Computed values

## low quartz (silicon dioxide), native O interstitial adjacent to a native O interstitial, charge +1, spin 1/2, about C2 symmetry, nucleus: O with 2 Si at 1.64 Å, 2.08 Å from the atom with the most spin, mean of 2 alike
HSE06 results
remark: the sign means little, as η is near 1
e²qQ/h for ¹⁷O: -5.10 MHz
asymmetry of the EFG tensor: 0.91

## pyrrole adsorbed on Si(100)-(2×1), with one Cl on each dimer atom, coverage 0.85 per nm², intact
HSE06-D3//r2SCAN+rVV10 results
remark: not checked against measurements
ΔE_ads (negative means binding): -0.30 eV

## Ru2Si (space group Pnma), antisite–interstitial pair (Ru_Si + Si_i), energetically most favorable configuration among those sampled
r2SCAN + dilute-defect thermodynamics with r2SCAN vibrations results
remark: not checked against measurements
log10 of the equilibrium defect concentration per lattice site at 400 °C in the stoichiometric crystal: -23.7
log10 of the equilibrium defect concentration per lattice site at 400 °C with 0.2 at.% excess Ru: -22.1
log10 of the equilibrium defect concentration per lattice site at 400 °C with 0.2 at.% excess Si: -25.3

## protonolysis reaction IrF6 + CH3CH(CH3)OH → Ir(CH3CH(CH3)O)F5 + HF in the gas phase
ωB97M-V//ωB97X-D3(BJ) results
remark: this method missed its lab check on transition metals' reaction enthalpies; strong spin-orbit coupling is left out
ΔH_rxn at 298 K: -66.9 kJ mol⁻¹
ΔG of reaction at 100 °C and 1 bar: -62.8 kJ mol⁻¹
ΔG of reaction at 200 °C and 1 bar: -61.1 kJ mol⁻¹
ΔG of reaction at 300 °C and 1 bar: -59.5 kJ mol⁻¹
ΔG of reaction at 400 °C and 1 bar: -58.0 kJ mol⁻¹

## m-HfO2 (100) slab in vacuum (P21/c, 6 cation layers), double-sided NH3 adsorption, 1 per side per 27 Å² cell
LDA on r2SCAN+rVV10 geometries results
remark: not checked against measurements
γ_surf (mean of both faces, relative to the crystal and free NH3 at 0 K): 0.87 J/m^2
E − E_ref (ref.: bulk monoclinic P21/c with isolated NH3 at 0 K): 245.7 meV per cation
adsorption energy per NH3 relative to the bare film (negative if favorable): -1.981 eV

## gas-phase dissociative electron attachment e⁻ + SnCl3(OSiMe3) → SnCl3 + OSiMe3⁻
B2GP-PLYP-D3(BJ)//ωB97X-D3(BJ) results
remark: not checked against measurements
thermodynamic threshold (T = 0 K): 1.03 eV

## amorphous In-Ga-Zn oxide (In:Ga:Zn = 1:1:4), Zn atom (neighbours O at 1.86, 1.90 and 2.01 Å; nearest metal Zn at 2.76 Å; 1.89 Å from the defect) at an O vacancy (charge +1; the missing O was bonded to 1 In and 3 Zn; nearest metals Zn at 1.7 Å, Zn at 1.7 Å, Zn at 1.9 Å, In at 2.4 Å and Ga at 3.6 Å)
r²SCAN results
remark: not checked against measurements; a learned potential made the glass; the isotropic part lacks core polarization; this form is never the stable one in HSE06
A_iso(⁶⁷Zn): 26.1 MHz
⁶⁷Zn hyperfine principal value (smallest in magnitude): 15.1 MHz
principal ⁶⁷Zn HFCC (middle in magnitude): 26.7 MHz
⁶⁷Zn hyperfine tensor eigenvalue of greatest magnitude: 36.5 MHz

## α-Al2O3 (space group R-3c), C on Al's site next to N on O's site, in its lowest form at each charge
HSE06 results
remark: not checked against measurements
thermodynamic transition level ε(0/-2) relative to the valence band maximum at a hydrostatic volumetric strain of -1.5%: 5.545 eV
thermodynamic transition level ε(0/-2) relative to the valence band maximum at a hydrostatic volumetric strain of +1.5%: 5.305 eV
CTL (0/-2) referenced to the valence band edge, -2% in-plane biaxial strain on (001): 5.719 eV
CTL (0/-2) referenced to the valence band edge, +2% in-plane biaxial strain on (001): 4.894 eV
ε(0/-2) − E_VBM for the lowest-energy orientation under [100] uniaxial stress at -1% strain: 5.452 eV
ε(0/-2) − E_VBM for the lowest-energy orientation under [100] uniaxial stress at +1% strain: 5.321 eV

## reaction Ru(CH2CHCHCH2)(PhEt)(g) + 5 H2(g) → Ru(s) + PhEt(g) + 4 CH4(g), PhEt: ethylbenzene
r2SCAN+rVV10//rev-vdW-DF2 results
remark: this method missed its lab check, putting depositions too far uphill
electronic energy change of the reaction, ΔE: -6.03 eV
thermodynamic driving force as ΔG of reaction at 200 °C, each gas at 1 bar: -5.10 eV
thermodynamic driving force as ΔG of reaction at 300 °C, each gas at 1 bar: -5.06 eV
thermodynamic driving force as ΔG of reaction at 400 °C, each gas at 1 bar: -5.00 eV

## gas-phase dissociation GeMe2(NH2)2⁺ → GeMe(NH2)2 + CH3⁺
ωB97M-V//ωB97X-D3(BJ) results
remark: not checked against measurements
reaction energy for dissociation at 0 K: 4.83 eV

## amorphous oxide of In and Ga in the atomic ratio 3:1, In atom (bonded to 6 O at 2.13 to 2.38 Å), melt-quench model no. 1, without defects
r²SCAN results
remark: such values missed their lab check, which had only other elements; a learned potential made the glass
¹¹⁵In nuclear quadrupole coupling constant (C_Q): -227 MHz
asymmetry ηQ of the quadrupole coupling tensor: 0.49

## pair of neutral Ge and Sr atoms in vacuum, lowest state found, V(r)/(Z_1Z_2e²/4πε_0r)
scalar-relativistic r2SCAN results
remark: not checked against measurements
screening function at an interatomic distance of 2.2 Å: 6.22e-05
screening function at an interatomic distance of 2.4 Å: -9.48e-05
screening function at an interatomic distance of 2.6 Å: -0.000220